DFT results

| Crystal | Case | Method | Remark | Result |
|---|---|---|---|---|
| CH3N(CH3)CHCH* dissociation to N(CH3)2* + C2H2* on NiAl(100)-Al | - | r²SCAN+rVV10//rev-vdW-DF2 | the same calculation in rev-vdW-DF2 missed its lab check | energy barrier for the surface reaction from the adsorbed initial state 0.63 eV |
| elementary step Al(N(CH3)2)3(ads) → Al(N(CH3)2)2(ads) + N(CH3)2(ads) on Br-precovered Al3Sc(111) (mixed Al–Sc termination, 7.9 Br nm⁻²) | 2.03 nm² cell | r²SCAN+rVV10//rev-vdW-DF2 | the same calculation in rev-vdW-DF2 missed its lab check on clean surfaces' barriers; the surface itself rearranges; the layer rearranges into a higher form than its reference, and a lower one may exist; only an estimate, as no saddle converged | energy barrier for the surface reaction from the adsorbed initial state 2.18 eV; apparent activation barrier, referenced to the gas-phase reactant 1.42 eV |
| SiClOCH3* → CH3O* + SiCl* step on the Si-terminated ZrSi2(021) slab (bulk axes ordered c < a < b) | - | r²SCAN+rVV10//rev-vdW-DF2 | the same calculation in rev-vdW-DF2 missed its lab check; the barrier may be too low, as DFT didn't follow the whole path | energy barrier for the surface reaction from the adsorbed initial state 0.76 eV |
| the reaction Al(CH3CH(CH2)CH3)2(EtCp)* → Al(CH3CH(CH2)CH3)2* + (EtCp)* on Al-terminated Ni2Al3(10-11) | - | optB88-vdW//rev-vdW-DF2 | the same calculation in rev-vdW-DF2 missed its lab check; an adsorbate's ring lies on the surface, and has nearly left its metal | energy barrier for the surface reaction from the adsorbed initial state 0.15 eV |
| reaction Mo((CH3)3CN)2(N(CH3)2)2* → Mo((CH3)3CN)(N(CH3)2)2* + (CH3)3CN* on Si-terminated tetragonal MoSi2(112) precovered with 3.6 I per nm² | 1.65 nm² cell | r²SCAN+rVV10//rev-vdW-DF2 | the same calculation in rev-vdW-DF2 missed its lab check on clean surfaces' barriers; the surface itself rearranges | energy barrier for the surface reaction from the adsorbed initial state 2.51 eV; apparent activation barrier, referenced to the gas-phase reactant -0.60 eV |
| MoH2Cp2* → MoH2(Cp)* + (Cp)* on Mo(110) precovered with 4.6 H per nm² | 1.75 nm² cell | optB88-vdW//rev-vdW-DF2 | the same calculation in rev-vdW-DF2 missed its lab check on clean surfaces' barriers; an adsorbate's ring lies on the surface, and has nearly left its metal | energy barrier for the surface reaction from the adsorbed initial state 0.19 eV |
| reaction H2O2* → 2 OH* on Ir(111) precovered with 2.5 Me-amd per nm² | 1.61 nm² cell, Me-amd: N,N'-dimethylacetamidinate | RPBE//rev-vdW-DF2 | - | energy barrier for the surface reaction from the adsorbed initial state 0.36 eV; reverse barrier height, Eb,rev, from products at infinite separation on the surface 2.36 eV |
| the reaction Co(CO)3(NO)* → Co(CO)2(NO)* + CO* on Al/Co-terminated CoAl(110) precovered with 4.4 CH3 per nm² | 0.91 nm² cell | rev-vdW-DF2 | this method missed its lab check on clean surfaces' barriers; the layer rearranges into a higher form than its reference, and a lower one may exist; the saddle has no imaginary mode on a rigid slab; further bonds break past the saddle | energy barrier for the surface reaction from the adsorbed initial state 0.02 eV |
| reaction Pt(MeCp)(CH3)3* → Pt(MeCp)(CH3)2* + CH3* on Pt(111) | - | optB88-vdW//rev-vdW-DF2 | the same calculation in rev-vdW-DF2 missed its lab check; only an estimate, as no saddle converged | energy barrier for the surface reaction from the adsorbed initial state 0.51 eV; apparent activation barrier, referenced to the gas-phase reactant -0.98 eV |
| the reaction CH3OH* → CH2OH* + H* on Ru(10-15) precovered with 8.9 CO per nm² | 1.35 nm² cell | r²SCAN+rVV10//rev-vdW-DF2 | the same calculation in rev-vdW-DF2 missed its lab check on clean surfaces' barriers; the barrier may be too high, as the path starts above the reactants' lowest state; the layer rearranges into a higher form than its reference, and a lower one may exist; the search may have missed a lower arrangement of the layer | energy barrier for the surface reaction from the adsorbed initial state 0.74 eV; reverse barrier height, Eb,rev, from products at infinite separation on the surface 0.64 eV; difference in gas-referenced transition-state energy between the covered and clean surfaces (covered − clean) 0.32 eV |
| reaction Hf(CH3O)(MeCp)2(NH)* → Hf(CH3O)(MeCp)2* + NH* on Hf/N-terminated HfN(100) | - | rev-vdW-DF2 | this method missed its lab check | energy barrier for the surface reaction from the adsorbed initial state 1.35 eV |
| SiH3N(CH3)2* → SiH2N(CH3)2* + H* step on Si-terminated NiSi2(111) at a N(CH3)2 precoverage of 3.5 nm⁻² | 1.15 nm² cell | r²SCAN+rVV10//rev-vdW-DF2 | the same calculation in rev-vdW-DF2 missed its lab check on clean surfaces' barriers | energy barrier for the surface reaction from the adsorbed initial state 0.83 eV; apparent activation barrier, referenced to the gas-phase reactant 0.34 eV |